Calculated properties

When a Ga5PAs4(11-20) slab (No. 160) (slab thickness = 7.9 Å) is calculated with LAK (remark: doubtful: it includes the strain energy of another functional's geometry), the surface energy γ is 0.71 J/m^2. When a SnCd2Te3(100) slab (No. 139) (slab thickness = 8.8 Å) is calculated with LDA (remark: doubtful: the gap is so narrow that the bands may be crossed or inverted), the calculated E_g^dir is 0.463 eV. When an InGaAlP3(11-20) slab (No. 156) (slab thickness = 7.9 Å) is calculated with HSE03, the calculated E_g^dir is 2.105 eV. When a ScGa3C3(11-20) slab (No. 187) (slab thickness = 3.4 Å) is calculated with r²SCAN, the DOS near E_F (about ±0.2 eV) is 0.453 states/eV per atom.